{"formula": "Na2GeBr2Cl2", "sg": "Cmmm", "case": "+2% uniaxial strain along [010]", "xc": "r2SCAN meta-GGA", "wavenumber of the lowest-lying optical phonon at the Brillouin zone centre (negative if imaginary) [cm-1]": -35.60, "⟨ε∞⟩": 3.439, "polarization-averaged long-wavelength refractive index": 1.855}
{"formula": "ScInS3", "sg": "#36", "xc": "HSE06+D3(BJ)", "wavenumber of the lowest-lying optical phonon at the Brillouin zone centre (negative if imaginary) [cm-1]": 45.84}
{"formula": "NbCoCu4", "sg": "#216", "xc": "DFT (PBEsol)", "wavenumber of the lowest-lying optical phonon at the Brillouin zone centre (negative if imaginary) [cm-1]": 79.76}
{"formula": "SrIrRhO6", "sg": "#149", "xc": "DFT (PBEsol)", "wavenumber of the lowest-lying optical phonon at the Brillouin zone centre (negative if imaginary) [cm-1]": 116.9}
{"formula": "Sc2ZrPdPt2", "sg": "#15", "case": "(001) plane strained biaxially by -1%", "xc": "r2SCAN meta-GGA", "wavenumber of the lowest-lying optical phonon at the Brillouin zone centre (negative if imaginary) [cm-1]": -54.69}
{"formula": "ringwoodite (dimagnesium silicate)", "case": "(001) plane strained biaxially by -2.4%", "lab value": "unstrained Mg2SiO4 (forsterite, Pnma): size of the birefringence = 0.035 (at 589 nm, gamma minus alpha); unstrained Mg2SiO4 (olivine): refractive index = 1.651 (at 589 nm, mean index)", "xc": "r2SCAN meta-GGA", "wavenumber of the lowest-lying optical phonon at the Brillouin zone centre (negative if imaginary) [cm-1]": 206.1, "⟨ε∞⟩": 2.889, "polarization-averaged long-wavelength refractive index": 1.700, "refractive index difference ne − no": 0.016}
{"formula": "V2AgGa", "sg": "P4/mmm", "xc": "MACE-MPA-0 (machine-learned potential)", "wavenumber of the lowest-lying optical phonon at the Brillouin zone centre (negative if imaginary) [cm-1]": 113.5}
{"formula": "CaCdSi2N4", "sg": "#82", "case": "fixed CaZnSi2N4 cell", "xc": "r2SCAN+D4", "wavenumber of the lowest-lying optical phonon at the Brillouin zone centre (negative if imaginary) [cm-1]": 158.0, "⟨ε∞⟩": 4.946, "polarization-averaged long-wavelength refractive index": 2.224}